First-principles data

| crystal | space group | theory | energy of mixing from CsSnBi and RbSnBi in the P63mc structure [meV/atom] |
|---|---|---|---|
| Cs₃RbSn₄Bi₄ | Cm | r²SCAN | 1.102 |